Simulation summary

hybrid DFT (HSE06) predicts that triclinic ordered AgSn0.25Ge0.75PH3I2Br (space group P1, No. 1) (carriers: holes) has a mh* in the lightest direction (HSE06) of 0.29 m_e, a HSE06 hole effective mass along the heaviest direction of 5.55 m_e, an assured DOS mass md* for holes from HSE06 of 0.69 m_e, a HSE06 hole complexity factor of 1.6, an assured valence-band Fermi surface complexity factor Nv*K* from HSE06 of 1.6 and a minimum same-k energy spacing between the topmost valence band and the next near the valence band maximum in HSE06 of 0.11 eV. DFT (r2SCAN) predicts that the (10-14) face of rhombohedral TaTiC2 (space group R-3m, No. 166) has a surface energy of 1.70 J m-2. DFT (r2SCAN) predicts that trigonal TiHf2Sc3C4 (space group P-3m1, No. 164) has a G-modulus of 96 GPa and a modulus of elasticity of 232 GPa. hybrid DFT (HSE06) predicts that Ge7SbO15F (space group P1) has a net magnetic moment μ of 0.00 μB/atom. DFT (r2SCAN) gives the (001) face of kusachiite (CuBi2O4) an ionization potential of 4.91 eV. DFT (r2SCAN) gives cubic AuRuTa2 (space group Fm-3m, No. 225) a mean atomic volume of 16.9 Å³ per atom. DFT (r2SCAN) predicts that rhombohedral ScSbO3 (space group R-3, No. 148) has a ΔEf of -2.60 eV atom⁻¹. GW (G0W0@HSE06) gives Ag4Mg3TeO8 (space group R-3m) (start: HSE06) a computed Eg of 2.33 eV. RPBE gives the (001) face of orthorhombic Zn6PdRh7Te (space group Pmm2, No. 25) an Ead of H using RPBE of -0.48 eV. DFT (r2SCAN) gives monoclinic Co3FeMo4Si4 (space group Pm, No. 6) a mean energy for a set of vacant lattice sites of 1.53 eV. DFT (r2SCAN) gives Li2MgNi2CuAs3 (space group Amm2) a mass density of 5.69 g cm⁻³, a decomposition energy (negative if stable) of 74 meV per atom, a cohesive energy (E_coh) of 3.45 eV atom⁻¹ and a total density of states (TDOS) at EF of 0.43 per eV per atom. hybrid DFT (HSE06) gives ilmenite-type ZnGeO3 (space group R-3) a computed minimum vertical gap between the valence and conduction bands of 4.68 eV. r²SCAN+rVV10 predicts that triclinic Ba9As6O25 (space group P1, No. 1) has a bulk modulus of 79 GPa. r²SCAN+rVV10 predicts that the (001) face of triclinic UVO11AsSe (space group P-1, No. 2) (atoms: as cut) has an ionisation energy I at the semilocal level of 8.36 eV and an electron affinity Eea calculated with a semilocal XC functional of 6.42 eV. DFT (r2SCAN) gives tetragonal Nd3Si6N11 (space group P-42_1m, No. 113) a bulk modulus of 184 GPa. r²SCAN+rVV10 gives orthorhombic Bi4Sn2Ti12KSb8 (space group Pmm2, No. 25) a ΔEf of -0.40 eV atom⁻¹. Experiment gives KCdCl3 (Pnma) a density of 3.33 g/cm³ (E24). r²SCAN+rVV10 gives KCdCl3 (space group Pnma) a mass density of 3.42 g cm⁻³, a decomposition energy (negative if stable) of -29 meV per atom and a cohesive energy (E_coh) of 3.06 eV atom⁻¹. diffusion Monte Carlo on cohesion (with LDA's fixed nodes, against r²SCAN+rVV10) predicts that zinc-blende BeSe (space group F-43m, No. 216) has a ΔE_coh (DMC − DFT) of -0.28 eV atom⁻¹. r²SCAN+rVV10 gives orthorhombic ordered Ga0.25Al0.75Sb0.5As0.5 (space group Pmn2_1, No. 31) a net magnetic moment μ of 0.00 μB/atom. DFT (r2SCAN) predicts that rhombohedral Be15Sc2Si2 (space group R-3m, No. 166) has a G-modulus of 130 GPa and a modulus of elasticity of 285 GPa. r²SCAN+rVV10 predicts that orthorhombic TcCs2O3F3 (space group Cmc2_1, No. 36) has a mass density of 4.80 g cm⁻³, a decomposition energy (negative if stable) of 21 meV per atom and a cohesive energy (E_coh) of 4.53 eV atom⁻¹. r²SCAN+rVV10 predicts that BaSr2PtBO2N (space group P4/nmm) has a net magnetic moment μ of 0.00 μB/atom. HSEsol gives triclinic In4Cd7CuAg4Se15At (space group P1, No. 1) a computed Eg of 0.88 eV. DFT (r2SCAN) gives Ba2V2O7 (space group P-1) a ΔEf of -3.05 eV atom⁻¹.